Calculated properties

PBE0-D3(BJ)//ωB97X-D3(BJ) gives the gas-phase dissociative ionization e⁻ + InMe(dmae) → InMe⁺ + dmae + 2 e⁻ (dmae: 2-dimethylaminoethoxo) (remark: not checked against measurements) a thermochemical threshold energy at 0 K of 9.51 eV.